When Cl on the O site (ClO) (site 3 of 4) in Cu4InGa3O8 (P-3m1) (with 12.5% chlorine) is calculated with PBEsol, the cell length a is 3.048 Å, the unit cell dimension c is 24.53 Å, the avg. dopant–NN distance is 2.090 Å and the relative change in volume per atom is 6.696 %.
We ran PBEsol on the (100) face of Ga2Al3PAs4 (I-4m2) (4.0 Å slab) and found that its ionization energy is 5.49 eV.